Calculated properties

With rev-vdW-DF2, we obtain for the band of the O-H stretch of hydrogen-bonded OH bonded to Si (the highest in wavenumber of 3 such; one mode per cell) at the reacting site after the step O-H* + Hf(NEtMe)4 → O-Hf(NEtMe)3* + HNEtMe on amorphous SiO2 with 4.1 OH per nm² (1.5 nm² cell) (remark: not checked against measurements; one small patch, and a learned potential made the glass; the product may have lower forms) a surface-normal component of the infrared intensity per cell of 19 km/mol.

Calculations on the band of the antisymmetric Ge-H stretch of GeH3 bonded to Si (one mode per cell) at the reacting site before the step GeH3* → GeH* + H2(g) (at two bonded surface atoms (Si-GeH3 and Si-H)) on H/Si(110) (H-capped everywhere but the reacting site) (1.3 nm² supercell) with r2SCAN+rVV10 (remark: not checked against measurements; this method's intensities are noisy on Si and Ge, and weak ones by twofold or more) yield a surface-normal component of the infrared intensity per cell of 0.0 km/mol.